Crystal & Symmetry & Method & Remark & Energy of formation [eV per atom] \\
\hline
TiCo$_{4}$Ga$_{3}$ & Pmmm, no. 47 & MACE-MPA-0 (machine-learned potential) & - & -0.4 \\
Na$_{2}$H$_{4}$InO$_{4}$I & P4/nmm, no. 129 & r²SCAN & - & -1.4 \\
In$_{2}$BNP$_{2}$ & Cm, no. 8 & MS0 & doubtful: it includes the strain energy of another functional's geometry & -0.1 \\
TaSi$_{5}$Ge$_{6}$ & C222, no. 21 & r²SCAN & - & 0.3 \\
CdSb$_{2}$ & P-3m1, no. 164 & HSE06 & doubtful: it includes the strain energy of another functional's geometry & 0.1 \\
La$_{2}$Pd$_{2}$Cu & C2/m, no. 12 & HSE06 & - & -0.7 \\
Ga$_{2}$B$_{4}$N$_{5}$Sb & P3m1, no. 156 & RPA@r2SCAN & - & 0.3 \\
Ge$_{2}$S$_{5}$ & C2/m, no. 12 & HSE06 & - & 0.1 \\
LaFCl2 & R3m & RPA@r2SCAN & - & -3.2 \\
La$_{4}$AgPdSn$_{8}$ & Cm, no. 8 & PET-OMat-S (machine-learned potential) & - & -0.7 \\
Mg$_{2}$Co$_{2}$Ge & P4/mbm, no. 127 & r²SCAN & doubtful & 0.0 \\
Ti$_{2}$Nb$_{2}$Cr$_{6}$CoNi & P2/m, no. 10 & HSE06 & - & 0.6 \\
Sc$_{2}$Ni$_{9}$Ga & P4/mmm, no. 123 & PBEsol & - & -0.4 \\
WP$_{4}$ & C2/c, no. 15 & LDA & doubtful: it includes the strain energy of another functional's geometry & -0.3 \\
Sr$_{2}$CaIn$_{2}$As$_{4}$ & C2/m, no. 12 & r²SCAN & - & -1.0 \\
Y₂OIBr & C2/m, monoclinic & rev-vdW-DF2 & - & -2.4 \\
Hf$_{2}$VS$_{2}$Se$_{4}$ & P3m1, no. 156 & PET-OMat-S (machine-learned potential) & doubtful: it includes the strain energy of another functional's geometry & -1.1 \\
In$_{4}$BiSe$_{3}$ & I4/mmm, no. 139 & OFR2 & doubtful: it includes the strain energy of another functional's geometry & -0.4 \\
HgSnSe & R3m, no. 160 & r²SCAN & - & -0.2 \\
NbMo$_{3}$S$_{8}$ & Imm2, no. 44 & optB88-vdW & doubtful: it includes the strain energy of another functional's geometry & -1.1 \\
La3NiO & Pm-3m & HSE06 & doubtful: it includes the strain energy of another functional's geometry & -1.0 \\
Ag$_{2}$SiTe$_{3}$ & Imm2, no. 44 & HSE06 & - & -0.1 \\
Rb$_{2}$BaIrO$_{4}$ & P-4m2, no. 115 & SevenNet-0 (machine-learned potential) & - & -1.5 \\
CsKLiSb & P21/m & PBEsol & - & -0.5 \\
Zr$_{2}$TiS$_{6}$ & P-31c, no. 163 & MACE-MPA-0 (machine-learned potential) & doubtful: it includes the strain energy of another functional's geometry & -1.4 \\
Zn2V2Se3S3 & Pm & LAK & doubtful: it includes the strain energy of another functional's geometry & -0.8 \\
Cr$_{3}$RuAl$_{4}$ & P4/mmm, no. 123 & PBEsol & - & -0.1 \\
SnGe$_{2}$C$_{3}$Si$_{2}$ & P1, no. 1 & N12 & - & 0.4 \\
Ti$_{2}$W$_{3}$Sn & Cmmm, no. 65 & r²SCAN & - & 0.2 \\
HfMo$_{2}$Se$_{4}$Te$_{2}$ & Cm, no. 8 & r2SCAN+rVV10 & - & -0.7 \\
Li$_{3}$PS$_{4}$ & I-42m, no. 121 & PET-OMat-S (machine-learned potential) & - & -0.9 \\
In$_{4}$GeSb$_{2}$Te & I-42m, no. 121 & PET-OMAD-S+D3(BJ) (machine-learned potential) & - & 0.0 \\